DFT results

| compound | space group | case | functional | remark | result |
|---|---|---|---|---|---|
| MgSrSe₄ | I222, No. 23 | - | r²SCAN+D3(BJ)-ATM | without LO-TO splitting | ω_max(Γ) 251 cm^-1 |
| Al₂AuTi | P4/mmm, No. 123 | - | HSE06 | - | DOS within ~0.2 eV of EF 0.354 states/eV per atom; mean Fermi speed 6.400 10⁵ m/s; GH 73.05 GPa; polycrystalline Young's modulus (Hill) 185.7 GPa; elastic tensor component C11 225.3 GPa; elastic tensor component C12 101.6 GPa |
| AlFe₂La | R3̄m, No. 166 | - | rSCAN | doubtful: it includes the strain energy of another functional's geometry | formation energy from the elements -0.1 eV atom⁻¹ |
| Zn₂Cu₃Ta | P4/mmm, No. 123 | - | HISS | - | calculated band-gap energy 0.0 eV |
| Au₂NiIr₂ | R3̄m, No. 166 | - | optB88-vdW | - | total magnetic moment per atom 0.0 μB per atom |
| Cu3AgGe2S4Te2 | P1 | - | r²SCAN+D3(BJ) | - | mean atomic volume 21 Å^3/atom |
| Ga4AlP4Sb | Imm2 | - | PBEsol | - | formation energy from the elements -0.3 eV atom⁻¹ |
| FeSi-type BeAu | - | - | r²SCAN+SOC | doubtful: the k-mesh, or the interpolation on it, may be too coarse | DOS within ~0.2 eV of EF 0.225 states/eV per atom |
| ZnCu₂SiSSe₃ | Cm, No. 8 | - | PBEsol | - | formation energy from the elements -0.4 eV atom⁻¹ |
| Tl₃Pd₂ | P3̄m1, No. 164 | -2.4% biaxial strain parallel to (101̄0) | r²SCAN | - | mean atomic volume 22 Å^3/atom |
| ordered Ti₀.₂Zr₀.₈ | I4/m, No. 87 | - | PBEsol | - | formation energy from the elements 0.1 eV atom⁻¹ |
| PbCd₄S₅ | I4/mmm, No. 139 | - | MS1 | - | calculated band-gap energy 0.0 eV |
| BaRh2Sn | R-3m | -0.75% uniaxial strain along [0001] | PET-OMAD-S (machine-learned potential) | - | mean atomic volume 24 Å^3/atom |
| GaInSTe₂ | Cc, No. 9 | -1.5% (001) biaxial strain, out-of-plane dimension fixed | LDA | - | strain energy 3.340 meV atom⁻¹; mean in-plane stress σ∥ (positive = tensile) -1.290 GPa |
| Sc₅YC₄ | C2/m, No. 12 | - | HISS | - | DOS within ~0.4 eV of EF 0.225 states/eV per atom; mixing energy relative to Y₃C₂ and Sc₃C₂ in the P3̄m1 structure 35.43 meV atom⁻¹ |
| ordered Hg₀.₂₅Zn₀.₅Cd₀.₂₅Te | Pm, No. 6 | - | r²SCAN | - | calculated band-gap energy 0.9 eV |